Crystal; Symmetry; Case; Functional; Remark; Electron affinity (EA) [eV]; measured
monoclinic GaAlS3(100) surface; C2/m; film 22.7 angstroms in thickness; PBEsol+D3; -; 5.40; -
tetragonal BaTe3(100) surface; P-421m; film 15.8 angstroms in thickness; PBE; -; 3.29; -
WSSe; Cm; sheet, 1 layer; TPSS; -; 3.69; -
trigonal SnGe2SeTe2(11-20) surface; P3m1; film 4.2 angstroms in thickness; PBE; -; 3.94; -
In5GaTe2Se4; -; ultrathin sheet; LAK; -; 3.88; -
Li2TaNbN4; C2/m; (010) surface, 6.1 Å film; WC; -; 2.73; -
A-type Lu2O3(0001) surface; P-3m1; film 17.3 angstroms in thickness; PBE+D3(BJ); -; 2.71; Lu2O3 (Ia-3): electron affinity = 2 eV
3R-WS2; -; ultrathin sheet, 4L; PBE; doubtful; 3.89; -
Pb3SeTe2; I4/mmm; (110) surface, 12.7 Å film; PBE0@PBE; -; 3.12; -
Ge2Si; Cmcm; (001) surface, 16.4 Å film, hydrogen-capped; PBE; -; 4.02; -
monoclinic LiNbO3(001) surface; C2/c; film 19.6 angstroms in thickness; HSEsol; -; 3.12; LiNbO3 (R3c): electron affinity = 1.5 eV
GeSb2Se2Te2; -; ultrathin sheet; LAK; doubtful; 5.38; -
orthorhombic GeSnO4(100) surface; Cmmm; film 13.1 angstroms in thickness; revPBE+D3; -; 7.12; -
Pt2Pd2Se4Te3S; -; ultrathin sheet; PBEsol; doubtful; 3.87; -
monoclinic GeSiN2O(100) surface; P21; film 9.7 angstroms in thickness; revPBE; -; 3.74; -
γ-TeO2(001) surface; -; film 17.6 angstroms in thickness; WC; -; 4.03; -
monoclinic SnPt2Se6; C2/m; ultrathin sheet, 1-layer; LDA; -; 4.70; -
trigonal BAs; P3m1; ultrathin sheet, 2L; LDA; doubtful; 4.34; -
orthorhombic P2Te3(010) surface; Pnma; film 5.8 angstroms in thickness; PBEsol; -; 4.50; -
rhombohedral CsAsF6(11-20) surface; R-3; film 7.4 angstroms in thickness; r2SCAN; -; 3.05; -
tetragonal Sr2HfTiO6(100) surface; I4/m; film 11.3 angstroms in thickness; PBE+U; -; 2.62; -
tetragonal YZnAsO(100) surface; P4/nmm; film 5.9 angstroms in thickness; PBE; -; 3.14; -
CdI2-type MgBr2; P-3m1; ultrathin sheet, 2L; PBE+D3(BJ); -; 2.62; -
monoclinic SnZrF6; P2/c; ultrathin sheet, 2L; rev-vdW-DF2; -; 2.42; -